Simulation summary

Q: What does DFT-r2SCAN give for a fluorine interstitial in alpha-GaN (charge +1, atom: Ga with 4 N at 1.88 to 2.44 Å and 1 F at 1.92 Å, 1.9 Å from the defect)?
A: The Ga Bader charge q (ground state) is 1.68 e and the change in Ga Bader charge relative to the perfect crystal is 0.07 e.

Task: estimate the r2SCAN on r2SCAN+rVV10 geometries result for a surface Ga atom (bonded to 3 O, and to F of the adsorbate; 1.7 Å below the adsorbate-free surface's top heavy atom; one of 2 alike) beside reacted NF3 (split into NO (with O from the slab, on O), F (on In and Zn) and 2 × F (on Ga)) on bare amorphous InGaZnO4 (coverage 0.86 per nm²) (remark: one small patch, and a learned potential made the glass; other products may be lower).
Answer: ground-state QTAIM charge of Ga 1.91 e, Bader charge on core-ionised Ga, counting the hole's positive charge 2.31 e and max–min spread in initial-state Ga 2p3/2 chemical shifts among like atoms 0.31 eV

Q: What does DFT-r2SCAN give for the complex formed by an oxygen dopant on an arsenic site and a silicon dopant on a gallium site in zinc-blende GaAs (space group F-43m) (charge state +2)?
A: The Bader effective charge of an individual Ga atom at a distance of 2.6 Å from the defect center is 0.93 e, the avg. Bader charge (2 As sites, 2.8 Å from defect center) is -0.78 e, the Bader effective charge of an individual As atom at a distance of 3.0 Å from the defect center is -0.72 e, the avg. Bader charge (2 Ga sites, 3.8 Å from defect center) is 0.65 e, the avg. Bader charge (2 Ga sites, 3.9 Å from defect center) is 0.67 e and the avg. Bader charge (2 As sites, 3.9 Å from defect center) is -0.66 e.

Q: What does r2SCAN on r2SCAN+rVV10 geometries give for a surface Ga atom (bonded to 3 O, and to S of the adsorbate; level with the adsorbate-free surface's top heavy atom; one of 2 alike) beside reacted EtSH (split into C2H5S (on Ga) and H (on O)) on adsorbate-free β-Ga<sub>2</sub>O<sub>3</sub>(010) (coverage = 0.73/nm2) (remark: the surface is metastable, as it has a lower form; other products may be lower)?
A: The ground-state QTAIM charge of Ga is 1.75 e and the Bader charge on core-ionised Ga, counting the hole's positive charge is 2.07 e.